DFT results

crystal  system  method  remark  core-level Sb 3d5/2 binding-energy shift (relative to Sb bonded to 3 O in gaseous Sb(OEt)3) [eV]  final-state (screening) part of the Sb 3d5/2 shift (relative to Sb bonded to 3 O in gaseous Sb(OEt)3) [eV]
hydroxylated α-Al2O3(0001) (15.3 bridging OH/nm²)  Sb atom (in C4H10O2Sb; bonded to 2 O, and to O of the surface) of the adsorbed product of the step O-H* + Sb(OEt)3 → O-Sb(OEt)2* + EtOH, coverage 0.73 per nm²  r²SCAN ΔSCF on r²SCAN+rVV10 geometries  not checked against measurements; the product may have lower forms; less sure, as electrons probably drifted into a level that the hole pulls down  -1.62  -0.92